magnesium oxide (MgO) (No. 225), Na$_\text{Mg}$–Na$_\text{Mg}$ complex, q = -1, S = 1/2, approximately C_2v symmetry by HSE06 (remark: HSE06, which gave the structure, may spread the hole too far) → summed spin population Σρ(Mg) -0.02 electrons, summed spin population Σρ(Na) 0.01 electrons, summed spin population Σρ(O) 1.01 electrons
zinc-blende InP (No. 216), N$_\text{P}$–Cd$_\text{In}$ complex, charge -1, C3v symmetry, local vibrational mode: the highest of 2, 2-fold degenerate by r2SCAN → harmonic ¹⁴N → ¹⁵N isotope shift for the defect N atom -15.2 cm-1